Formula; Space group; Method; Result
LiSr2Al(CN2)4; Pbcn; r2SCANh; ρ_calc 2.95 g/cm^3
garnet-type Na3Sc2V3O12; -; r²SCAN; "ρ_calc 3.38 g/cm^3; energy above the lowest-energy combination of other phases -47 meV per atom; E_coh 5.85 eV atom⁻¹"
NaTaTeO6; Imma, no. 74; r²SCAN; "ρ_calc 5.25 g/cm^3; E_coh 5.20 eV atom⁻¹"
Gd2W2O9; P21/c, no. 14; r²SCAN; "ρ_calc 8.51 g/cm^3; energy above the lowest-energy combination of other phases 0 meV per atom; E_coh 6.79 eV atom⁻¹"